Computed values

Crystal, Symmetry, Case, Functional, Remark, Result
orthorhombic copper(II) sulphide, -, "r2SCAN structure, axes a < b < c", r²SCAN + Boltzmann transport with a constant mean free path, this method missed its lab check; so anisotropic that a polycrystal's value can lie far from the mean, Hall carrier density at 295 K from the absolute value of the average Hall coefficient 1.32 ×10²² cm⁻³; Hall mobility μH at 295 K per nanometer of mean free path 2.16 cm²/(V s)
"Mo(110), with half a layer of O in threefold hollows (2×1)", -, "etch step *Mo + *OH + HCl(g) → *Mo-Cl + H2O(g) (HCl turning OH into H2O; once the site has reacted with 1 HCl), 1.12 nm² cell", r²SCAN+rVV10, -, zero-point vibrational energy correction to the barrier from the adsorbed state -0.02 eV; ΔZPE of the transition state relative to the separated reactants 0.03 eV; zero-point energy correction to the pre-reaction adsorption energy 0.05 eV; ZPE(separated products) − ZPE(separated reactants) 0.05 eV
"free-standing α-Ga2O3(11-20) slab (corundum, R-3c) with 3 cation layers", -, "indexed on a 5.0 × 5.0 × 13.4 Å cell, bare", HSE06 on r²SCAN+rVV10 geometries, this method missed its lab check; it may have no barrier to the lower form; only metastable; the k-mesh can miss a band edge, ionization energy from the bulk VBM averaged over both surfaces 9.38 eV
a-SiO2 functionalized with OH at 4.1 groups/nm², -, "surface O atom (bonded to H and Si, and to B of the adsorbate; donating an H bond to O; 0.2 Å below the adsorbate-free surface's top heavy atom) beside intact adsorbed BF3, coverage 0.69 per nm²", HSE06 ΔSCF on r²SCAN+rVV10 geometries, "its lab check passed, but had no case like this; one small patch, and a learned potential made the glass; the surface is metastable, as it has a lower form; at best metastable, as a reacted form is lower", O 1s core-electron binding energy (CEBE) from the adsorbate-free substrate's vacuum level on a scale anchored to one measured line 539.84 eV; O 1s chemical shift referenced to the substrate's own O 1s line 1.67 eV
HCN(a) → CH(a) + N(a) on IrAl(110)-Al/Ir, -, -, RPBE//rev-vdW-DF2, not checked against measurements, "reaction energy relative to isolated adsorbed species, without coadsorbate interactions 0.47 eV"
gas-phase dissociation ZnMePh → ZnMe + Ph, -, -, ωB97M-V//ωB97X-D3(BJ), not checked against measurements, dissociation energy at 0 K 3.57 eV
non-crystalline In-Ga oxide of metal composition In:Ga = 1:1, -, "O atom (bonded to 4 In at 2.08 to 2.23 Å), defect-free, quenched sample 1", LAK on r²SCAN geometries, such values missed their lab check; a learned potential made the glass, oxygen-17 quadrupolar coupling C_Q 1.18 MHz
gaseous methylhydrazine (MeNHNH2), -, "N atom (bonded to H, N and C), isolated molecule", RPBE ΔSCF on r²SCAN+rVV10 geometries, -, N 1s XPS binding energy on the vacuum scale with single-line experimental calibration 405.67 eV; shift in N 1s core ionisation energy relative to nitrogen attached to 3 H in NH3 gas 0.15 eV
Mn at the coincidence interface of Cu(111) with β-Si3N4(0001), -, "one solute atom per 0.50 nm², matched at 9:1 surface cells, rotated by 0°, Si3N4 strained by -0.3% and -0.3%", DFT (r2SCAN), "not checked against measurements; an idealized interface, with no sites tried inside the Si3N4", "E_seg at the most favorable segregation site, relative to a substitutional site in bulk Cu (negative if bound) -0.42 eV"
ferroelectric Pca2_1 HfO2(001) film sandwiched between W(110) electrodes under short-circuit conditions, -, "4 cation planes thick, bcc W strained to fit the film, abrupt single-domain model, polarization counted from cubic fluorite", r²SCAN+rVV10, "not checked against measurements; rough, as the film has no bulk-like middle", "out-of-plane zero-field polarization of the structure at the film center, relative to cubic fluorite 61.3 μC cm⁻²; out-of-plane strain at the film center relative to bulk with the same in-plane lattice parameters -1.1 %"
W(110) (clean) vs. a-SiO2 (4.1 OH nm⁻²), -, "initial uptake of bis(cyclopentadienyl)dimethylhafnium after the inhibitor butanal (100 Pa; a full layer wherever it stays), precursor at 10 Pa", transition-state theory on optB88-vdW//r²SCAN+rVV10 (no better than guessing on published processes), "r2SCAN+rVV10 missed its lab check on sticking probabilities; first steps on ideal surfaces, not a film's selectivity; one patch of a glass that a learned potential made; the slab has a lower form; this approach missed its lab check on selectivity; uptake on W(110) is rough", log10[uptake rate on W(110) / uptake rate on SiO2] at 150 °C -3.2; log10[uptake rate on W(110) / uptake rate on SiO2] at 250 °C -3.8
non-crystalline In-Zn oxide of metal composition In:Zn = 2:1, -, "O atom (bonded to 1 In and 3 Zn at 1.92 to 2.14 Å), defect-free, quenched sample 2", r²SCAN with semicore states, such values missed their lab check; a learned potential made the glass, oxygen-17 quadrupolar coupling C_Q 1.38 MHz
Mo3Al, "Pm-3n, no. 223", Ru_{Mo} defect, RPBE + defect scattering theory, not checked against measurements, specific residual resistivity (dilute limit) 13.7 μΩ cm per at.%
dipolar dissociation (DD) channel e⁻ + AuCl2 → Cl⁻ + [AuCl]⁺ + e⁻ (gas phase), -, -, r²SCAN-D4//ωB97X-D3(BJ), not checked against measurements, reaction threshold energy from thermochemistry at 0 K 9.72 eV
the reaction cyclo[CH(SiCl)CHCHCHCH]* → cyclo[CH(Si)CHCHCHCH]* + Cl* on Si-terminated ZrSi2(021) (axes c < a < b), -, -, rev-vdW-DF2, this method missed its lab check, "forward barrier Ea,fwd, referenced to the adsorbed reactant 0.39 eV"
β-Si3N4, P63/m, Pb on Si's site, r²SCAN with HSE06 band edges, "spin-orbit coupling matters here, and is left out; the host's gap may be too narrow", charge-state transition level (0/2−) referenced to the VBM 3.16 eV; charge-state transition level (0/2−) under the CBM 2.61 eV
diamond cubic elemental silicon, -, "Ga_{Si}–Pt_{Si} complex, net spin 0 μB at charge +1 and 1 μB at charge 0", hybrid DFT (HSE06), such energies were too low in their lab check, "vertical transition energy for radiative electron capture, initial charge state +1 0.56 eV; vertical photoionization energy for electron emission from charge state 0 0.85 eV; vertical emission energy for recombination of a valence band hole with the defect in charge state 0 0.29 eV; vertical valence-band-to-defect transition energy, initial charge +1 0.58 eV"
Co substituting for Al at the (211) twin boundary in θ-CuAl2, -, 2.71 solute atoms per nm², r²SCAN + Landauer transport, this method missed its lab check on pure metals' clean boundaries; may include another fault beside the boundary; what a magnetic solute adds depends strongly on the functional; the functionals differ on the solute's moment; may not be converged, spin-up RA product 2.52 fΩ m²; spin-down RA product 2.78 fΩ m²
gaseous SnH3I, -, name: trihydridoiodotin, r²SCAN-D4//ωB97X-D3(BJ), not checked against measurements, VIE 9.40 eV; adiabatic ionisation energy 9.14 eV; adiabatic electron affinity Eea 1.07 eV
monoclinic HfO2(-111) hydroxylated to 2.3 bridged and 2.3 terminal OH groups/nm², -, "Hf atom (in HHfI2O; bonded to O and 2 I, and to 3 O of the surface) of the adsorbed product of the step O-HfI3* + H2O → O-HfI2(OH)* + HI (earlier: HfI4 binds at O-H and loses I as HI), coverage 0.76 per nm²", r²SCAN ΔSCF on r²SCAN+rVV10 geometries, "its lab check passed, but had no case like this; the product may have lower forms; less sure for a transition metal in a compound", Hf 4f7/2 chemical shift referenced to the substrate's own Hf 4f7/2 line 0.54 eV; initial-state component of the Hf 4f7/2 binding energy shift with respect to the substrate line 0.63 eV; final-state (screening) contribution to the Hf 4f7/2 binding energy shift from the substrate line -0.09 eV
free-standing (101) slab of tetragonal (P42/nmc) Hf0.5Zr0.5O2 with 5 cation layers, -, "indexed on a 3.6 × 3.6 × 5.2 Å cell, Hf and Zr in alternate planes, with 3 HCl taken up on each face per 45 Å² cell", r²SCAN+rVV10, not checked against measurements; it may have no barrier to the lower form; sensitive to the arrangement of H; only metastable, mean bond length of Cl bound to 1 cation (at the face with the lower vacuum level) 2.50 Å; mean Bader charge of Cl bound to 1 cation (at the face with the lower vacuum level) -0.66 e; mean cation–Cl bond length for 2-coordinate Cl on the lower-vacuum-level side 2.70 Å; average Bader charge of Cl bonded to 2 cations at the surface with the lower vacuum level -0.69 e; mean cation–O bond length for 3-coordinate O on the lower-vacuum-level side 2.10 Å; average Bader charge of O bonded to 3 cations at the surface with the lower vacuum level -1.31 e
aqueous cleavage of the Si-O bond of Si(CH3)2(CH2OC(O)(C(CH3)(=CH2)))-OCH3 by OH⁻, -, "3 further explicit waters, etchant at 1 mol/L, associative path", r²SCAN-D4/SMD//B3LYP-D4, this method missed its lab check, "G_rel of the reactant complex (RC) at 25 °C, with the infinitely separated reactants set to zero 24.8 kJ/mol; Gibbs energy of activation Δ‡G for TS1 measured from the isolated reactants (formation of the Si-O bond, 25 °C) 51.5 kJ/mol; relative Gibbs energy of the intermediate adduct (25 °C, separated reactants taken as zero) 43.0 kJ/mol; G(TS2) − G(separated reactants) for the Si–O bond-breaking step at 25 °C 44.2 kJ/mol; Gibbs energy ΔG of the post-reactive complex relative to the reactants at infinite separation (25 °C) -7.5 kJ/mol"
a-InGaZnO4 functionalized with OH at 6.9 groups/nm², -, "surface O atom (bonded to H and Zn, and to Al of the adsorbate; donating an H bond to O; 1.3 Å below the adsorbate-free surface's top heavy atom) beside reacted AlMe3 (split into C2H6Al (on O) and CH3 (on Ga)), coverage 0.86 per nm²", PBEsol ΔSCF on r²SCAN+rVV10 geometries, "its lab check passed, but had no case like this; one small patch, and a learned potential made the glass; the surface is metastable, as it has a lower form; other products may be lower", O 1s core-electron binding energy (CEBE) from the adsorbate-free substrate's vacuum level on a scale anchored to one measured line 535.75 eV; O 1s chemical shift referenced to the substrate's own O 1s line 1.10 eV
gas-phase dissociative ionization e⁻ + MoCp(OMe) → MoCp⁺ + OCH3 + 2 e⁻, -, -, B2GP-PLYP-D3(BJ)//ωB97X-D3(BJ), not checked against measurements, reaction threshold energy from thermochemistry at 0 K 10.76 eV